DFT results

In14Ga2GeP15 [P1]
functional: r²SCAN
unit-cell parameter a: 8.227 Å
lattice parameter b: 8.309 Å
lattice constant c: 13.80 Å